GGA-PBEsol predicts that In2Ga4As5P (#8) has an excess enthalpy over a mechanical mixture of Cm InGa2P3 and Cm InGa2As3 of 2.545 meV atom⁻¹.